orthorhombic SiSe2
functional: r²SCAN+rVV10
rms displacement along one axis at 298 K (Si): 0.145 Å
rms displacement along one axis at 298 K (Se): 0.163 Å

Ho2O2S (#164), p-type transport
functional: HSE06
highest power factor over relaxation time (300 K): 17 ×10¹⁰ W/(m K² s)
highest power factor over relaxation time (600 K): 34 ×10¹⁰ W/(m K² s)
highest power factor over relaxation time (900 K): 48 ×10¹⁰ W/(m K² s)